trigonal Mo1 N6 W5 [P3m1, no. 156] by optB88-vdW → calculated energy gap 0.0 eV
tetragonal Fe6 Ge1 In1 [P4/mmm, no. 123], on the lattice of Fe6AlGe by r2SCAN+rVV10 → calculated energy gap 0.0 eV
triclinic Ca1 Mo1 O5 Sr1 [P1, no. 1] by HSE06 → calculated energy gap 4.4 eV
triclinic C4H20Cl6Ir2O6 [P-1, no. 2], +1.5% uniaxial strain along [100] by HSE12 → calculated energy gap 4.3 eV
trigonal Ge1 O8 Si2 W1 [P3, no. 143] by LDA → calculated energy gap 0.0 eV
monoclinic Ag2 S2 Si1 Te2 Zn1 [Cm, no. 8] by PBEsol → calculated energy gap 0.4 eV
cubic Co1 Mo7 [Im-3m, no. 229] by PBEsol+DMFT → calculated energy gap 0.0 eV
tetragonal B4 Bi1 P3 [I-42m, no. 121] by HSE06 → calculated energy gap 1.2 eV
tetragonal Ho1 Po1 [I4/mmm, no. 139], +3% biaxial strain in the (001) plane by HSE03 → calculated energy gap 0.0 eV
tetragonal Fe2 Ni1 Pt1 Sn4 Ta4 [I-4, no. 82] by HSE06 → calculated energy gap 0.9 eV
rhombohedral Al5 As3 P4 Sb2 [R3m, no. 160] by HSE06 → calculated energy gap 0.0 eV
hexagonal As2 Co1 W1 [P63/mmc, no. 194] by LDA → calculated energy gap 0.0 eV